Q: What does a hydrogen-like model (on r2SCAN's band mass) give for $\mathrm{H_{i}}$ in indium antimonide-I (remark: a hydrogen-like estimate)?
A: The donor ionization energy is 0.00 eV and the ionization energy of the deepest defect level, measured from the nearer band edge is 0.00 eV.

Task: estimate the a hydrogen-like model (on r2SCAN's band mass) result for interstitial Cu in Ga3AlO6 (space group P-1) (remark: a hydrogen-like estimate).
Answer: donor ionization energy 0.04 eV

Task: estimate the r2SCAN+rVV10, against HSE06's band edges result for interstitial I in wurtzite InP (space group P63mc).
Answer: donor ionization energy 0.18 eV and ionization energy of the deepest defect level, measured from the nearer band edge 0.18 eV

Q: What does r2SCAN, against HSE06's band edges give for $\mathrm{C_{N}}$ in 2H-aluminum nitride?
A: The donor ionization energy is 4.71 eV, the ionization energy of the deepest defect level, measured from the nearer band edge is 1.90 eV and the dopant acceptor ionization energy E$_A$ − E$_V$ is 1.90 eV.

Q: What does r2SCAN+rVV10, against HSE06's band edges give for $\mathrm{Ru_{Pt}}$ in PbPtBr$_6$ (space group No. 15)?
A: The donor ionization energy is 1.40 eV and the ionization energy of the deepest defect level, measured from the nearer band edge is 1.13 eV.

Task: estimate the r2SCAN, against HSE06's band edges result for $\mathrm{Cu_{i}}$ in Sr$_2$SnO$_4$ (strontium orthostannate) (space group No. 64).
Answer: donor ionization energy 0.22 eV, acceptor level position above E$_v$ 4.38 eV and ionization energy of the deepest defect level, measured from the nearer band edge 1.82 eV

Task: estimate the r2SCAN, against HSE06's band edges result for $\mathrm{Cu_{i}}$ in Sr$_2$Al$_6$O$_{11}$ (space group No. 58).
Answer: donor ionization energy 1.08 eV, ionization energy of the deepest defect level, measured from the nearer band edge 1.41 eV and acceptor level position above E$_v$ 4.85 eV

Q: What does r2SCAN, against HSE06's band edges give for interstitial P in ScGa7N8 (space group Cm)?
A: The donor ionization energy is 1.31 eV, the acceptor level position above E$_v$ is 2.63 eV and the ionization energy of the deepest defect level, measured from the nearer band edge is 1.31 eV.

Task: estimate the r2SCAN, against HSE06's band edges result for interstitial Li in Sr3Ga3Ge2SbO14 (space group P321).
Answer: donor ionization energy 0.41 eV, acceptor level position above E$_v$ 4.64 eV and ionization energy of the deepest defect level, measured from the nearer band edge 0.41 eV

Task: estimate the a hydrogen-like model (on r2SCAN+rVV10's band mass) result for In on Cd's site in CdAlAsSe (space group R3m) (remark: a hydrogen-like estimate).
Answer: donor ionization energy 0.02 eV and ionization energy of the deepest defect level, measured from the nearer band edge 0.02 eV

Task: estimate the r2SCAN+rVV10, against HSE06's band edges result for $\mathrm{Br_{i}}$ in Bi$_2$Te$_3$ (bismuth telluride) (space group No. 12).
Answer: donor ionization energy 0.29 eV, acceptor level position above E$_v$ 0.26 eV and ionization energy of the deepest defect level, measured from the nearer band edge 0.26 eV

Q: What does r2SCAN+rVV10, against HSE06's band edges give for $\mathrm{Bi_{Ge}}$ in Ge$_4$SeS$_3$ (space group No. 2)?
A: The donor ionization energy is 0.40 eV, the acceptor level position above E$_v$ is 1.23 eV and the ionization energy of the deepest defect level, measured from the nearer band edge is 0.40 eV.

Task: estimate the r2SCAN, against HSE06's band edges result for interstitial O in ilmenite-type ZnTiO3 (space group R-3).
Answer: donor ionization energy 3.66 eV, acceptor level position above E$_v$ 2.65 eV and ionization energy of the deepest defect level, measured from the nearer band edge 2.12 eV

Q: What does r2SCAN+rVV10, against HSE06's band edges give for $\mathrm{Mo_{Nb}}$ in NbSe$_2$Cl$_2$ (space group No. 2)?
A: The donor ionization energy is 1.33 eV, the acceptor level position above E$_v$ is 1.73 eV and the ionization energy of the deepest defect level, measured from the nearer band edge is 0.54 eV.

Q: What does r2SCAN, against HSE06's band edges give for $\mathrm{Li_{i}}$ in γ-yttrium disilicate (space group No. 14)?
A: The donor ionization energy is 0.71 eV and the ionization energy of the deepest defect level, measured from the nearer band edge is 0.71 eV.

Task: estimate the r2SCAN, against HSE06's band edges result for $\mathrm{Co_{Ti}}$ in pre-perovskite lead titanate.
Answer: donor ionization energy 2.83 eV, acceptor level position above E$_v$ 1.13 eV and ionization energy of the deepest defect level, measured from the nearer band edge 1.29 eV